DFT results

* WSTe [P-3m1, #164], +1.6% biaxial strain in the (0001) plane: r2SCAN+D3(BJ) a 3.398 Å, c-axis length 13.23 Å, density ρ 8.625 g cm⁻³, ⟨d_NN⟩ 2.533 Å, smallest first-neighbour distance of tellurium 2.713 Å, longest center-to-vertex distance in the Te coordination polyhedron 2.713 Å
* SrNiGe2 (strontium nickel germanide) [R-3m, #166]: r²SCAN a 4.030 Å, c-axis length 17.25 Å, density ρ 5.989 g cm⁻³, ⟨d_NN⟩ 2.621 Å
* ordered Zr1.5Ti1.5Te2 [Amm2, #38], +1% uniaxial strain along [100]: r2SCAN+D3(BJ) a 5.157 Å, unit-cell parameter b 5.097 Å, c-axis length 18.09 Å, density ρ 6.478 g cm⁻³, ⟨d_NN⟩ 2.859 Å, smallest first-neighbour distance of titanium 2.826 Å
* Nb2AuC (niobium gold carbide) [R-3m, #166]: r²SCAN a 3.166 Å, c-axis length 20.78 Å, density ρ 10.90 g cm⁻³, ⟨d_NN⟩ 2.363 Å